DFT results

| Compound | Symmetry | System | Theory | Remark | Result |
|---|---|---|---|---|---|
| amorphous InGaZnO_x (In/Ga/Zn molar ratio 4/1/1) | - | O atom (bonded to 4 In; 3.11 Å from the defect) at interstitial H (charge +1; as a hydroxyl; nearest metals In at 2.4 Å, In at 2.6 Å, In at 2.7 Å, Zn at 2.7 Å and In at 3.1 Å) | LAK on r2SCAN geometries | such values missed their lab check; a learned potential made the glass; the sign means little, as η is near 1 | quadrupole coupling C_Q of ¹⁷O -2.49 MHz |
| (01-12) face of α-AlF3 after addition of one AlF3 formula unit | - | reaction Al(CH3)2* + F* + Al(CH3)3(g) → Al(CH3)3* + AlF(CH3)2(g) at the added Al atom (originally bonded to 5 F), surface area of 1.92 nm² per cell | rev-vdW-DF2//r2SCAN+rVV10 | not checked against measurements; a state may be metastable | reaction energy of the ligand's uptake 0.74 eV |
| loss of one H atom from adsorbed HCO to the Ni/Si-terminated NiSi(111) surface, leaving CO* and H* | - | - | optB88-vdW//rev-vdW-DF2 | the same calculation in rev-vdW-DF2 missed its lab check; a much lower path may exist | activation barrier from the adsorbed reactant 1.51 eV |
| charge-compensated Sm-doped tetragonal ZrO2 (P42/nmc) with Sm on 6.25% of cation sites and vacancies on 1.56% of O sites | - | zero stress, one Zr30Sm2O63 special quasirandom structure (SQS) | r2SCAN+rVV10 | not checked against measurements | shortest edge of the pseudocubic cell 5.105 Å; middle edge of the pseudocubic cell 5.115 Å; longest edge of the pseudocubic cell 5.191 Å |
| gaseous PbCl3⁺ | - | cation of: lead trichloride | ωB97M-V//ωB97X-D3(BJ) | - | ground-state spin multiplicity 1 |
| a-InGaO (In:Ga = 2:1) | - | O atom (neighbours Ga at 1.88 Å (which has 5 O), Ga at 2.04 Å (5 O), In at 2.15 Å (6 O); 2.49 Å from the defect) at an O vacancy (charge 0; the missing O was bonded to 1 In and 2 Ga; nearest metals Ga at 2.0 Å, In at 2.1 Å, Ga at 2.3 Å, In at 2.4 Å and In at 3.2 Å) | r2SCAN | such values missed their lab check; a learned potential made the glass | quadrupole coupling C_Q of ¹⁷O 2.26 MHz; field-gradient asymmetry η 0.21 |
| gaseous Sr(allyl) | - | name: (allyl)strontium | binary-encounter-Bethe (BEB) theory on Hartree-Fock orbitals with an ωB97M-V threshold | not checked against measurements | total electron-impact ionization cross section at 50 eV 13.4 Å²; total electron-impact ionization cross section at 70 eV 13.0 Å²; total electron-impact ionization cross section at 100 eV 11.8 Å²; total electron-impact ionization cross section at 200 eV 8.62 Å²; total electron-impact ionization cross section at 500 eV 4.78 Å²; total electron-impact ionization cross section at 1000 eV 2.84 Å² |
| non-crystalline TiO2 with 4.1 surface OH groups per square nanometer | - | reaction butanal → butanal* (bound by its C and its O), A = 1.46 nm² per cell | rev-vdW-DF2//r2SCAN+rVV10 | r2SCAN+rVV10 missed its lab check on barriers; one patch of a glass that a learned potential made | activation barrier (from the adsorbed state) 0.39 eV; transition-state energy (relative to the separated reactants) -0.65 eV |
| gas-phase dissociative ionization e⁻ + AlCp → Al + Cp⁺ + 2 e⁻ | - | - | CCSD(T)//ωB97X-D3(BJ) | not checked against measurements | thermochemical threshold energy at 0 K 12.40 eV |
| amorphous MoO3 with 4.1 OH per nm² (a model of molybdenum's native oxide) | - | reaction O-H* + hexyne → O-(hexyne·H)* (hexyne = 3-hexyne), 1.46 nm² cell | optB88-vdW//r2SCAN+rVV10 | r2SCAN+rVV10 missed its lab check on barriers; one patch of a glass that a learned potential made | activation barrier (from the adsorbed state) 0.66 eV; transition-state energy (relative to the separated reactants) -0.05 eV |
| beryllia | P63mc | I1 stacking fault on (0001), 2% biaxial compressive strain in the plane | PBEsol on r2SCAN geometries | not checked against measurements | fault energy 23.5 mJ/m² |
| wz-Ga0.75Sc0.25N with a cation-site In concentration of 16.7% | - | σ = 0, Ga28Sc12In8N48 SQS (one configuration), lowest path found for P reversal of 48 f.u., no constraint on the path | PBEsol | not checked against measurements | switching barrier 85.4 meV per formula unit |
| isolated neutral H–Bi atom pair | - | lowest-energy electronic state found | scalar-relativistic r2SCAN | - | highest occupied orbital energy (0.07 Å apart) -5.29 eV; highest occupied orbital energy (0.1 Å apart) -5.30 eV; highest occupied orbital energy (0.125 Å apart) -5.34 eV; highest occupied orbital energy (0.15 Å apart) -5.37 eV; highest occupied orbital energy (0.2 Å apart) -5.39 eV; highest occupied orbital energy (0.25 Å apart) -5.43 eV |
| amorphous InGaZnO_x (In/Ga/Zn molar ratio 2/2/1) | - | In atom (bonded to 5 O; 3.69 Å from the defect) at interstitial H (charge +1; as a hydroxyl; nearest metals Ga at 2.3 Å, Zn at 2.6 Å, Ga at 2.9 Å, In at 3.1 Å and Ga at 3.2 Å) | r2SCAN | such values missed their lab check, which had only other elements; a learned potential made the glass; includes a lasting rearrangement of the glass | quadrupole coupling C_Q of ¹¹⁵In 251 MHz; field-gradient asymmetry η 0.69 |
| α-cristobalite SiO2(101) with 4.9 single Si-OH groups per nm² | - | etch step (*O)2Si(OH)2 + H3PO4(g) → (*O)Si(OH)2(OPO(OH)2) + *OH (H3PO4 breaking the Si-O back bond; once the site has reacted with 1 H2O), surface area of 1.63 nm² per cell | RPBE//r2SCAN+rVV10 | r2SCAN+rVV10 missed its lab check on barriers; a higher saddle may lie on the way; the saddle may be that of another motion | activation barrier (from the adsorbed state) 1.50 eV; transition-state energy (relative to the separated reactants) 0.79 eV; reverse barrier 0.69 eV |
| reaction Ru(acac)3* + O* → Ru(acac)2* + CH3C(O)2CHC(CH3)O* on Ru(10-11) | - | acac: acetylacetonate | r2SCAN+rVV10//rev-vdW-DF2 | the same calculation in rev-vdW-DF2 missed its lab check; close to its periodic image, so may depend on the cell's size; the barrier may be far too high, as the path may not begin at the reactant's lowest pose; only an estimate, as no saddle converged | activation barrier from the separately adsorbed reactants 2.58 eV |
| m-HfO2(001), clean surface | - | etch step *HfCl + HCl(g) → *HfCl-Cl + H (on 1 O) (HCl splitting its H-Cl bond; once the site has reacted with 1 HCl), surface area of 1.06 nm² per cell | ωB97M-V//r2SCAN+rVV10 | not checked against measurements; the surface is metastable, as it has a lower form | activation barrier (from the adsorbed state) 0.13 eV; transition-state energy (relative to the separated reactants) -0.17 eV; reverse barrier 1.00 eV; overall barrier (largest rise from any state to a later one) 0.13 eV |
| single H-for-Ti substitution 1.0 Å under the terminating Si plane of C54 TiSi2(111) | - | axes a < b < c, H sits at the side of the vacancy, whose formation is included | rev-vdW-DF2 | this method missed its lab check on pure metals; the clean surface is partly reconstructed | substitution energy (H taken from gaseous ½ H2, Ti returned to solid Ti) 2.40 eV; segregation energy (from the like site 4.7 Å deep, negative if this site is favored) -1.49 eV |
| cubic zinc-blende GaN with 25% of the cations substituted by In | - | zero stress, one Ga36In12N48 special quasirandom structure (SQS) | HSE06 on r2SCAN+rVV10 geometries | not checked against measurements | energy relative to the wurtzite phase 23.8 meV per formula unit |
| gaseous SnMe(NH2)⁺ | - | doublet, cation of: amido(methyl)tin | ωB97X-D3(BJ) | - | Hirshfeld charge on the Sn atom 0.84 e; Hirshfeld charge on the methyl ligand 0.15 e; Hirshfeld charge on the amido ligand 0.01 e; Hirshfeld spin population on the Sn atom 0.62; Hirshfeld spin population on the methyl ligand 0.32; Hirshfeld spin population on the amido ligand 0.06 |
| gaseous NbI2⁻ | - | quintet, anion of: niobium diiodide | r2SCAN-D4//ωB97X-D3(BJ) | the singlet is spin-contaminated, so the true gap may differ much | electronic energy of the singlet relative to the quintet 0.77 eV |
| gaseous C6H5I | - | name: iodobenzene | ωB97X-D3(BJ) | - | C-I bond length 2.083 Å; C-C bond length 1.389 Å; C-H bond length 1.083 Å |
| free-standing monolayer WSi2N4 | - | - | r2SCAN+rVV10 | such values missed their lab check | valence band maximum relative to the vacuum level -5.22 eV |
| bixbyite indium sesquioxide | - | zinc at an interstitial site (Zn(i)), growth conditions chosen to minimise the dopant's formation energy, Zn chemical potential -0.21 eV referenced to the element | r2SCAN with HSE06 band edges + a hydrogenic model with r2SCAN's band mass | a lower state may be missing; not checked against measurements | formation energy with Fermi level at valence band top (charge +1) -0.63 eV; formation energy with Fermi level at valence band top (charge 0) 1.95 eV |
| dinickel silicide | Pnma | silicon self-interstitial (Si(i)) | r2SCAN + transition-state theory with r2SCAN vibrations | this method missed its lab check on diffusion in compounds; its lowest form is Si on Ni's site plus Ni interstitial | log10 of the defect's own diffusion coefficient in cm²/s at 300 °C (along c) -9.5 |
| H_O (one H on an O site) in amorphous In-Ga-Zn oxide with In:Ga:Zn = 1:1:2 | - | H attached to both Ga (1.63 Å) and Zn (1.89 Å), 2.64 Å from the closest O, charge state q = +1 | r2SCAN | a learned potential made the glass; this method's wavenumbers just missed their lab check | highest harmonic wavenumber of H 1676 cm-1; Bader charge of H -0.47 e |
| the gas-phase dissociative electron attachment e⁻ + Ga(allyl)Me → GaMe + allyl⁻ | - | - | CCSD(T)//ωB97X-D3(BJ) | not checked against measurements | thermochemical threshold energy at 0 K 0.31 eV |
| gas-phase dissociative ionization e⁻ + [AlMe2(OiPr)]2 → AlMe2(OiPr)⁺ + AlMe2(OiPr) + 2 e⁻ | - | - | PBE0-D3(BJ)//ωB97X-D3(BJ) | not checked against measurements | thermochemical threshold energy at 0 K 11.36 eV |
| gaseous OsCp | - | name: (cyclopentadienyl)osmium | PBE0-D3(BJ)//ωB97X-D3(BJ) | not checked against measurements; a ground state's spin is unsure | anion vertical detachment energy 0.76 eV |
| near-interfacial V_O in an amorphous Al2O3/SiO2 bilayer, both layers amorphous | - | site in the amorphous SiO2 film, 5.9 Å off interface 1, CN = 2 (Si), electron chemical potential at the a-Al2O3 VBM, with respect to O2 molecules | HISS | one site in one model; not checked against measurements | formation energy (charge 0) 6.82 eV |
| a-InZnO (In:Zn = 1:3) | - | O atom (bonded to 4 Zn; 3.87 Å from the defect) at interstitial H (charge +1; as a hydroxyl; nearest metals Zn at 2.5 Å, Zn at 2.5 Å, Zn at 2.5 Å, Zn at 2.6 Å and Zn at 2.7 Å) | r2SCAN | not checked against measurements; a learned potential made the glass; without the cell's charged background, about 0.2 eV higher per unit of positive charge; with the core hole its sign may differ | initial-state O 1s binding-energy shift (relative to its element's mean in the defect-free film) -0.27 eV; initial-state O 1s binding-energy shift (relative to the same atom without the defect) 0.03 eV |
| a 4-atom Bi cluster on Mo(110) | - | lowest form found, unreacted with the surface | r2SCAN+rVV10 | this method missed its lab check; a much lower form may have been missed | binding energy per atom against isolated adatoms (positive if bound) -0.14 eV; energy to detach one atom as an isolated adatom -0.19 eV; binding energy per atom against free atoms (positive if bound) 4.26 eV; energy to split into adsorbed clusters of 2 and 2 atoms -0.27 eV |